First-principles data

We ran rev-vdW-DF2 on an ordered monolayer of the alkene C6H12 (C-H* + R-CH=CH2 → C-CH2CH2R*, R = butyl) on diamond(111) with complete H termination of the top C atoms, one H each (remark: this kind of calculation missed its lab check) and found that its most favourable monolayer density in terms of energy per molecule (of 3.65, 4.56 and 5.21) is 4.56 molecules/nm².
When an ordered monolayer of the thiol C10H5F17S (R-SH → RS* + H*, R = 1H,1H,2H,2H-perfluorodecyl, H* on a surface anion) on clean hexagonal La2O3(0001) is calculated with r2SCAN+rVV10 on rev-vdW-DF2 geometries (remark: this kind of calculation missed its lab check; at one density or more, includes a rearrangement of the surface), the most favourable monolayer density in terms of energy per molecule (of 2.49, 2.99 and 3.74) is 3.74 molecules/nm².